NiLaCa2Ba [P4/mmm, No. 123]; OFR2; density of states within about 0.4 eV of the Fermi energy: 0.948 states/eV per atom